When SrAuSF in P4/nmm is calculated with BEEF-vdW, the volume is 19.8 Å³/atom.